Calculated properties

Task: estimate the DFT (r2SCAN) result for interstitial H near the interface of SiO2 on Si0.75Ge0.25(110) strained to Si (9.5 Å into the Si0.75Ge0.25 from interface 2, bonded to 2 Si at charge +1, bonded to 1 Si at charge -1) (remark: one site in one model; a metastable level in HSE06; the same calculation in HSE06 missed its lab check).
Answer: defect transition level (+1/0) above E$_{V}$ of Si$_{0.75}$Ge$_{0.25}$ 0.45 eV and defect transition level (0/-1) above E$_{V}$ of Si$_{0.75}$Ge$_{0.25}$ 0.10 eV